DFT results

Cd5ZnSTe5 (space group P3m1) / HSE06 / calculated widest gap near the Fermi level 1.176 eV / calculated gap between filled and empty levels 1.176 eV